{"formula": "La6N3S4Cl", "sg": "Pnma, No. 62", "xc": "r2SCAN", "mean Bader charge (La) [e]": 1.88, "mean Bader charge (N) [e]": -1.70, "mean Bader charge (S) [e]": -1.33, "mean Bader charge (Cl) [e]": -0.82}
{"formula": "LaMnN2", "sg": "Pmmn", "xc": "r2SCAN", "mean Bader charge (La) [e]": 1.83, "mean Bader charge (Mn) [e]": 1.42, "mean Bader charge (N) [e]": -1.62}
{"formula": "Ni15Mg2La2", "sg": "R-3m, No. 166", "xc": "r2SCAN", "mean Bader charge (La) [e]": 1.43, "mean Bader charge (Mg) [e]": 1.56, "mean Bader charge (Ni) [e]": -0.40}
{"formula": "Zn2PtMg", "sg": "Pnma, No. 62", "xc": "r2SCAN", "mean Bader charge (Mg) [e]": 1.58, "mean Bader charge (Pt) [e]": -1.92, "mean Bader charge (Zn) [e]": 0.17}
{"formula": "Ga2Ir7Sr3", "sg": "R-3m, No. 166", "xc": "r2SCAN", "mean Bader charge (Sr) [e]": 1.35, "mean Bader charge (Ir) [e]": -0.75, "mean Bader charge (Ga) [e]": 0.58}
{"formula": "AuSrGe", "sg": "P63/mmc, No. 194", "xc": "r2SCAN", "mean Bader charge (Sr) [e]": 1.46, "mean Bader charge (Au) [e]": -1.05, "mean Bader charge (Ge) [e]": -0.41}
{"formula": "Tl2PbPo2", "sg": "R-3m", "xc": "r²SCAN+rVV10", "mean Bader charge (Tl) [e]": 0.29, "mean Bader charge (Pb) [e]": 0.63, "mean Bader charge (Po) [e]": -0.60}
{"formula": "SnNiLaLi", "sg": "F-43m, No. 216", "xc": "r2SCAN", "mean Bader charge (Li) [e]": 0.84, "mean Bader charge (La) [e]": 1.15, "mean Bader charge (Ni) [e]": -0.83, "mean Bader charge (Sn) [e]": -1.17}